DFT results

CHGNet 0.3.0 (machine-learned potential) gives GePt4Si3 [Pm] (ε_[010] = -0.8%, uniaxial) (remark: doubtful: it relaxed to a cell whose proportions differ from the given one's by over 8%) a volume of 16.3 Å³ per atom.

HSE06@PBE predicts that Li2FCl [P4/mmm] has a calculated band gap of 7.87 eV.

DFT (PBE) gives CaO2Sr [P-6m2] (ε_[1-100] = +2%, uniaxial) a hole mass (harmonic mean over directions) of 0.815 m_e.

rev-vdW-DF2 predicts that B3InN4 [P-6m2] has a density of states within about 0.2 eV of the Fermi level of 0.082 states/eV per atom.

DFT (PBE) gives dibarium germanate (Ba2GeO4) [I4/mmm] (remark: doubtful) a lattice constant c of 13.16 Å.

PET-OMat-S (machine-learned potential) gives C2Ge2Si3Zr [P3m1] an elastic constant C44 of 39.08 GPa, a Poisson's ratio (Hill average) of 0.315, a longitudinal speed of sound in a polycrystal of 6.146 km/s, a transverse speed of sound in a polycrystal of 3.192 km/s and an elastic Debye temperature of 410.9 K.

MACE-MPA-0 (machine-learned potential) gives Hg2SSe [P3m1] (under biaxial strain of -2.4% in the (0001) plane) an energy relative to the unstrained cell of 7.637 meV/atom and a mean in-plane stress, positive in tension of -1.775 GPa.

DFT (LDA) predicts that O6Si2Ti [C222] has a formation energy of -3.17 eV per atom.